Calculated properties

Task: estimate the HSE06 on r2SCAN geometries result for an excess Ni atom dissolved in methylated organosilicate (SiCOH), one –CH3 per Si (+1 charge state, Fermi level at the middle of the gap, averaged over supercells using the most stable site in each) (remark: not checked against measurements; the glass is a bond-switching model).
Answer: E$_{sol}$ (ref. free Ni atom) -1.73 eV

Task: estimate the RPBE on r2SCAN geometries result for interstitial Zn in amorphous Pd$_{80}$Si$_{20}$ (geometry-optimized from the largest cavities, site average) (remark: not checked against measurements; a learned potential made the glass).
Answer: solution energy referenced to bulk Zn -0.37 eV and E$_{sol}$ at the TS of the minimum-barrier hop (vs. bulk Zn) 0.30 eV